We ran LAK on r²SCAN geometries on an In atom (bonded to 5 O; 3.87 Å from the defect) at an O vacancy holding one H (charge -1; as H on metal; the missing O was bonded to 3 In and 1 Ga; nearest metals Ga at 1.4 Å, In at 2.0 Å, In at 2.5 Å, In at 3.6 Å and Ga at 3.9 Å) in In-Ga-Zn oxide (amorphous, 3:1:1 metal atomic ratio) (remark: such values missed their lab check, which had only other elements; a learned potential made the glass; metals trap two of the electrons, and in HSE06 such forms are almost never as stable as charge +1) and found that its ¹¹⁵In quadrupolar coupling constant C_Q is 324 MHz.

We ran DD-r²SCAN on Ir_Hf in monoclinic hafnium(IV) oxide (in its lowest form at each charge) (remark: not checked against measurements) and found that its relaxation volume of the defect with charge 0 is -0.9 Å^3.

We ran DD-RSH-CAM on Cd_B in hexagonal boron nitride (remark: this charge state isn't settled) and found that its nearest-neighbour Cd–N distance, charge state +1 is 2.15 Å, its Cd dopant offset from the lattice site at q = +1 is 1.31 Å, its nearest-neighbour Cd–N distance, charge state 0 is 2.08 Å, its Cd dopant offset from the lattice site at q = 0 is 1.21 Å, its nearest-neighbour Cd–N distance, charge state -1 is 2.05 Å and its Cd dopant offset from the lattice site at q = -1 is 1.16 Å.

We ran RPBE//rev-vdW-DF2 on CHCHCCHCO adsorbed on Cu(111) (remark: the same calculation in rev-vdW-DF2 missed its lab check) and found that its reaction energy to form it from the gases CH₄, H₂O and H₂ is 9.91 eV.

When an isolated Ca⁰–Ga⁰ atom pair (lowest electronic state found, relative to the separate atoms) is calculated with scalar-relativistic PBE0 (remark: not checked against measurements), the pair potential V(r) at r = 1.1 Å is 65.64 eV, the pair potential V(r) at r = 1.2 Å is 44.12 eV, the pair potential V(r) at r = 1.3 Å is 30.01 eV, the pair potential V(r) at r = 1.4 Å is 20.76 eV, the pair potential V(r) at r = 1.5 Å is 14.62 eV and the pair potential V(r) at r = 1.6 Å is 10.47 eV.

When the aqueous conversion of [TiCl3(OH)(H2O)2] (distorted octahedral, singlet) to [TiCl3(OH)(H2O)] (trigonal bipyramidal, singlet) (balanced by liquid water) is calculated with PBE0-D3(BJ)/SMD//B3LYP-D4 with no outer waters (remark: not checked against measurements), the ΔG°(25 °C) is 17.4 kJ mol⁻¹.

When calcium-doped wurtzite ZnO (8.33% of cation sites) ((0001) film at 0% biaxial strain, one quasi-random Zn44Ca4O48 cell) is calculated with DFT (r2SCAN) (remark: not checked against measurements), the static dielectric tensor component ε_11 = ε_22 at constant strain (3 ∥ c) is 8.63 and the static dielectric constant along c at fixed strain is 9.78.

We ran BEEF-vdW on rescaled rev-vdW-DF2 geometries on the NiSi(111) slab with one S atom substituted at the Ni site 4.0 Å below its Ni/Si-terminated surface (axes b < a < c) (remark: the same calculation in rev-vdW-DF2 missed its lab check on pure metals) and found that its substitution energy E_sub with μ_S = E(H₂S) − E(H₂) in the gas phase and μ_Ni from FM bulk Ni is 3.10 eV.

We ran r²SCAN-D4/SMD//B3LYP-D4 with 12 explicit outer waters on [Bi(H₂O)₈]³⁺(aq) + C₆H₅N₃(aq) ⇌ [Bi(C₆H₅N₃)(H₂O)₇]³⁺(aq) + H₂O (ligand, in any protonation state: benzotriazole) (remark: the same calculation in ωB97M-V/SMD missed its lab check; the method's mean absolute error on like measurements is 1.9 log units) and found that its log₁₀ K_bind (25 °C) is -2.5.

When an O atom (neighbours Zn at 2.09 Å (which has 4 O), Ga at 2.12 Å (4 O), In at 2.16 Å (5 O), Zn at 2.32 Å (5 O); 2.39 Å from the defect) at an O vacancy (charge +1; the missing O was bonded to 2 Ga and 1 Zn; nearest metals Ga at 1.5 Å, Ga at 1.6 Å, Zn at 3.0 Å, Zn at 3.1 Å and Zn at 3.5 Å) in In-Ga-Zn oxide (amorphous, 1:3:6 metal atomic ratio) is calculated with LAK on r²SCAN geometries (remark: a learned potential made the glass; this form is never the stable one in HSE06), the spin-up minus spin-down s-electron count in the atomic PAW sphere is 0.011 electrons and the spin-up minus spin-down p occupancy of the atom's PAW sphere is 0.084 electrons.

We ran DFT-PBEsol on rutile-structured TiO₂ with 1 dysprosium substituted for titanium and 1 interstitially incorporated hydrogen per 8 formula units (lowest arrangement found, stress-free, space group P1) (remark: not checked against measurements) and found that its lowest zone-center optical phonon frequency of the 25-atom cell without LO-TO splitting is 38 1/cm and its highest optic-mode wavenumber at the Brillouin-zone centre (cell of 25 atoms, LO–TO splitting omitted) is 3300 1/cm.

When an In atom (bonded to 6 O; 2.96 Å from the defect) at interstitial H (charge -1; as H on metal; nearest metals Ga at 1.5 Å, In at 3.0 Å, In at 3.0 Å, Ga at 3.1 Å and Ga at 3.2 Å) in In-Ga-O in the amorphous phase (In:Ga at. ratio 1:2) is calculated with DFT (r2SCAN) (remark: not checked against measurements; a learned potential made the glass; usually not the lowest form at this charge; without the cell's charged background, about 0.2 eV higher per unit of positive charge; with the core hole its sign may differ), the initial-state In 1s core-level binding energy shift relative to the In average in the defect-free film is -0.09 eV and the initial-state chemical shift of the In 1s XPS binding energy from the same atom's defect-free value is -0.03 eV.

When the etch step ClF3(g) → ClF2 (near the surface, with no covalent bond to it) + F (on 1 S), where the ClF2 is held as an anion (ClF3 breaking its Cl-F bond) on monolayer MoS2 (1.40 nm² cell) is calculated with r²SCAN+rVV10, the zero-point correction to the activation barrier from the adsorbed state is -0.03 eV, the zero-point energy correction to the transition-state energy, relative to the separated reactants is -0.03 eV, the zero-point energy correction to the pre-reaction adsorption energy is 0.01 eV and the zero-point correction to ΔE_r, infinitely separated reactants to product is 0.00 eV.

When monolayer GeSe (SnS type) (at -4% biaxial strain, relaxed from a polar start) is calculated with DFT (r2SCAN) (remark: not checked against measurements), the armchair-direction cell parameter is 4.563 Å, the zigzag-direction cell parameter is 3.603 Å, the separation of the two outermost atomic planes is 2.60 Å, the polar displacement of the metal atoms along the armchair direction is 0.529 Å, the 2D normal stress along the armchair axis (tension positive, compression negative) is -1.81 N/m and the 2D membrane stress in the zigzag (ZZ) direction (+ tensile, − compressive) is -3.29 N/m.

We ran r²SCAN on r²SCAN+rVV10 geometries on a Si atom (in CH3Cl2Si; bonded to C and 2 Cl, and to O of the surface) of reacted SiMeCl3 (split into CH3Cl2Si (on O) and Cl (with no bond to the surface)) on amorphous Al₂O₃ with a surface OH density of 7.2 nm⁻² (coverage 0.90 per nm²) (remark: one small patch, and a learned potential made the glass; the surface is metastable, as it has a lower form; other products may be lower) and found that its Bader effective charge of silicon in the ground state is 2.95 e, its Bader charge on Si in the core-hole state, including the charge of the hole is 2.48 e and its adsorbate Bader electron gain in the core-hole state (overstates charge transfer) is 0.25.

We ran rev-vdW-DF2//r²SCAN+rVV10 on the reaction Si4H10(g) → Si2H5* + Si2H5* (dissociative adsorption) at two bonded surface atoms (bare Si and bare Si) on otherwise H-saturated Si(110) (1.25 nm² cell) (remark: r2SCAN+rVV10 missed its lab check on barriers; a lower path may exist; crowded by its periodic images) and found that its barrier height referenced to the adsorbed state is 0.55 eV, its apparent barrier referenced to separated reactants is -0.17 eV, its ΔE‡_rev is 2.24 eV and its overall energy barrier (largest rise from any state to a later one) is 0.55 eV.

We ran r²SCAN+rVV10 on rev-vdW-DF2 geometries on an ordered monolayer of the phosphonic acid C4H11O3P (R-PO(OH)2 → RPO3* + H2, R = butyl) on Co(0001) (clean surface) (3.81 molecules per nm², 1 per cell) (remark: this kind of calculation missed its lab check; such changes were mostly too negative) and found that its work-function modification Δϕ due to the coating is -0.82 eV.

We ran r²SCAN+rVV10 on Cs (single atom) / free-standing 1L h-BN with tetravacancy (1 B + 3 adjacent atoms missing) (where it lands) and found that its Q_B(Cs) is 0.83 e, its Hirshfeld atomic spin moment, Cs is 0.10 Bohr magnetons, its total spin moment M_tot is 1 Bohr magnetons and its shortest cesium–boron distance is 3.28 Å.

We ran PBE0-D3(BJ)//ωB97X-D3(BJ) on the ionizing electron–SiCl(OH)₂ collision producing SiCl(OH) + OH⁺ + 2e in the gas phase (remark: not checked against measurements) and found that its thermochemical threshold E_th(0 K) is 16.43 eV.

We ran HSE06 on r²SCAN geometries on an O atom (bonded to 1 In, 1 Ga and 1 Zn; 3.46 Å from the defect) at an O vacancy (charge +2; the missing O was bonded to 1 In, 2 Ga and 1 Zn; nearest metals Ga at 2.1 Å, Ga at 2.2 Å, In at 2.5 Å, Zn at 2.8 Å and Ga at 3.7 Å) in amorphous InGaZnO4 of low density (5.53 g/cm³) (remark: such values missed their lab check; a learned potential made the glass) and found that its C_Q(¹⁷O) is 5.06 MHz.

When the Ir/TiC/Ir trilayer of fcc Ir(111) and rock-salt TiC(001), the TiC being 4 atomic planes thick (listed from the bottom up, matched at 16:11:16 surface cells, strained by up to 1.3%, each crystal's close-packed rows turned from the last one's by 4° then 4°, the two leads twinned) is calculated with PBEsol + Landauer transport (remark: the same calculation in r2SCAN missed its lab check on sharp joins of pure metals; an idealized interface; a lower structure may exist), the area-specific resistance is 2.76 fΩ m², the average reflection probability R is 84.0 % and the Landauer–Büttiker conductance per unit area is 0.3048 ×10¹⁵ S/m².

When the reaction dmap* → CH3N(CH3)CH2C(CH3)O* + H* on Ni(111) (dmap: 1-dimethylamino-2-propoxide) is calculated with harmonic transition-state theory on RPBE//rev-vdW-DF2, the 200 °C forward rate constant, log10(k/s⁻¹) is 4.1, the 300 °C forward rate constant, log10(k/s⁻¹) is 5.7, the 400 °C forward rate constant, log10(k/s⁻¹) is 6.8 and the lg(k_rev/s⁻¹) at 300 °C, site-normalised, unit coverages is 7.8.

When a perovskite (SrTiO₃)_8 cell with Sc occupying 1 and Nb occupying 1 of the Ti positions (lowest arrangement found, stress-free, space group Cm, pseudocubic axes a ≤ b ≤ c) is calculated with DFT (LDA) (remark: not checked against measurements; functionals give different space groups; the cell is polar, so this may be a frozen ferroelectric's response; omits the quantum motion that keeps real SrTiO3 non-polar; includes local shifts around the defects), the ionic contribution to the polarization based on formal charges is 7.6 μC/cm².

We ran LAK on r²SCAN geometries on a Zn atom (neighbours O at 1.86, 1.99, 2.05 and 2.11 Å; nearest metal Zn at 2.82 Å; 3.46 Å from the defect) at an O vacancy holding two H (charge +1; as two H on metals; the missing O was bonded to 2 Ga and 1 Zn; nearest metals Ga at 1.7 Å, Zn at 1.8 Å, Ga at 2.9 Å, Zn at 3.5 Å and Zn at 3.5 Å) in Ga-Zn-O in the amorphous phase (Ga:Zn at. ratio 1:5) (remark: a learned potential made the glass; the isotropic part lacks core polarization; this form is never the stable one in HSE06) and found that its zinc-67 isotropic hyperfine constant is -0.4 MHz, its principal value of A(⁶⁷Zn) with the smallest magnitude is -1.3 MHz, its intermediate-magnitude principal value of the ⁶⁷Zn hyperfine tensor is -1.6 MHz and its principal ⁶⁷Zn HFCC (largest in magnitude) is 1.7 MHz.